Calculated properties

| Formula | Space group | Theory | Cell length a [Å] | Lattice constant b [Å] | c lattice constant [Å] |
|---|---|---|---|---|---|
| Hf₃SnO₈ | C2/m | HSE06 | 9.641 | 6.435 | 4.820 |